With PBEsol, we obtain for the (100) surface of Zr3Ga2 (P4/mbm) (7.3 Å film) a surface formation energy of 2.2 J/m2.
Calculations on the (11-20) surface of GaAl4As4Sb (R3m) (4.1 Å film) with optB88-vdW (remark: doubtful: it includes the strain energy of another functional's geometry) yield a surface formation energy of 0.6 J/m2.
With PBEsol, we obtain for a (11-20)-oriented TiTaC2 surface (R-3m) (7.7 Å thick film) a surface formation energy of 3.8 J/m2.
With LDA, we obtain for a (001)-oriented γ-tin difluoride surface (10.2 Å thick film) (remark: doubtful: it includes the strain energy of another functional's geometry) a surface formation energy of 0.3 J/m2.
With PBE, we obtain for a (010)-oriented surface of ditantalum pentoxide (Ta2O5) (Pmmn) (13.0 Å thick film) (remark: doubtful: it includes the strain energy of another functional's geometry) a surface formation energy of 0.6 J/m2.
With PBE, we obtain for a (110)-oriented TiNbGe4 surface (F222) (8.7 Å thick film) a surface formation energy of 1.7 J/m2.
Calculations on a (010)-oriented Zn2CdHg3Te6 surface (Cm) (20.1 Å thick film) with r2SCAN yield a surface formation energy of 0.2 J/m2.
With MEAM (force field), we obtain for the (110) surface of FeAl (Pm-3m) (10.2 Å film) a surface formation energy of 1.7 J/m2.
Calculations on a (110)-oriented zinc-blende aluminum monophosphide surface (F-43m) (11.6 Å thick film) with r2SCAN yield a surface formation energy of 1.0 J/m2.
With PBEsol, we obtain for the (100) surface of YAl4N5 (C2/m) (8.7 Å film) a surface formation energy of 2.5 J/m2.
With WC, we obtain for a (11-20)-oriented Mn2BiAs surface (P-6m2) (7.6 Å thick film) (remark: doubtful: it includes the strain energy of another functional's geometry) a surface formation energy of 1.0 J/m2.
With PBE, we obtain for a (001)-oriented surface of molybdenum (Mo) (9.5 Å thick film) a surface formation energy of 3.2 J/m2. Experimentally, Mo (Im-3m) has a mean surface energy of 1.96 J/m² (solid at melting point).
Calculations on the (10-11) surface of trigonal Te (P3121) (18.9 Å film) with rSCAN (remark: doubtful: it includes the strain energy of another functional's geometry) yield a surface formation energy of 0.3 J/m2.
Calculations on the (010) surface of GeSiN2O (Cm) (9.0 Å film) with PET-OMAD-S (machine-learned potential) yield a surface formation energy of 1.9 J/m2.
Calculations on the (111) surface of L12 AlFe3 (Pm-3m) (10.4 Å film) with MACE-MPA-0 (machine-learned potential) yield a surface formation energy of 2.0 J/m2.
Calculations on a (001)-oriented CoNi4 surface (C2/m) (5.2 Å thick film) with PET-OMat-S (machine-learned potential) yield a surface formation energy of 2.4 J/m2.
With PBEsol, we obtain for a (100)-oriented t-zirconium(IV) oxide surface (9.0 Å thick film) a surface formation energy of 1.5 J/m2. As measured, ZrO2 (tetragonal, P42/nmc) has a mean surface energy of 0.9 J/m² (powder, nanostructure, surface enthalpy, nanocrystalline, area from XRD crystallite size, oxide melt solution calorimetry).
Calculations on a (11-20)-oriented surface of iron palladium (FePd) (R-3m) (9.5 Å thick film) with PBE yield a surface formation energy of 1.6 J/m2.
With PBEsol+D3(BJ), we obtain for the (100) surface of Ag2GeS3 (Cmc21) (17.5 Å film) (remark: doubtful: it includes the strain energy of another functional's geometry) a surface formation energy of 0.5 J/m2.
With PET-OMAD-S (machine-learned potential), we obtain for a (10-10)-oriented hcp zirconium surface (16.5 Å thick film) a surface formation energy of 1.7 J/m2. As measured, Zr (α (hcp), P63/mmc) has a mean surface energy of 1.9 J/m².
With LDA, we obtain for a (10-10)-oriented wurtzite cadmium monoxide surface (9.3 Å thick film) a surface formation energy of 1.0 J/m2. In experiments on CdO (Fm-3m), the mean surface energy is 0.5 J/m² (rough surface enthalpy from heat of dissolution of powder, heat of solution calorimetry).
Calculations on a (11-20)-oriented Sc3AlN4 surface (R-3m) (6.3 Å thick film) with r2SCAN (remark: doubtful: it includes the strain energy of another functional's geometry) yield a surface formation energy of 2.6 J/m2.
Calculations on a (010)-oriented PtPdSi2 surface (Pmc21) (5.9 Å thick film) with MACE-MPA-0 (machine-learned potential) yield a surface formation energy of 1.7 J/m2.
Calculations on a (001)-oriented InGaS3 surface (C2/m) (14.0 Å thick film) with PBEsol yield a surface formation energy of 0.7 J/m2.
Calculations on the (010) surface of In2Al2N3P (Cm) (5.3 Å film) with PBEsol yield a surface formation energy of 1.2 J/m2.
With PET-OMAD-S (machine-learned potential), we obtain for the (11-20) surface of HgZnO2 (P3m1) (5.1 Å film) a surface formation energy of 0.5 J/m2.
Calculations on the (010) surface of ZrS2 (P21/c) (6.3 Å film) with vdW-DF-cx (remark: doubtful: it includes the strain energy of another functional's geometry) yield a surface formation energy of 1.2 J/m2.
With LDA, we obtain for a (11-20)-oriented MgScGaO4 surface (R3m) (6.6 Å thick film) (remark: doubtful: it includes the strain energy of another functional's geometry) a surface formation energy of 1.4 J/m2.
Calculations on a (001)-oriented Nb2VCN2 surface (I4/mmm) (13.4 Å thick film) with r2SCAN (remark: doubtful) yield a surface formation energy of 0.6 J/m2.
Calculations on a (110)-oriented NaCl-type hafnium(IV) carbide surface (4.8 Å thick film) with LDA yield a surface formation energy of 4.2 J/m2. In experiments on HfC (phase not stated), the mean surface energy is 1.825 J/m² (1773 K, multiphase equilibrium).
With PBE, we obtain for the (111) surface of Nb3Sn (Pm-3m) (7.2 Å film) a surface formation energy of 1.7 J/m2.
Calculations on a (100)-oriented Ni3Fe surface (Pmmn) (8.0 Å thick film) with r2SCAN (remark: doubtful: it includes the strain energy of another functional's geometry) yield a surface formation energy of 2.2 J/m2.